compound & symmetry & case & functional & remark & substitution energy [eV] \\
\hline
InGa₃N₂As₂ & #35 & substitutional O on the N site, 1/8 substitution & LDA & doubtful: it includes the strain energy of another functional's geometry & -2.45 \\
rock salt BaO & - & substitutional Si on the O site, 1/27 substitution & SevenNet-l3i5 (machine-learned potential) & - & 7.39 \\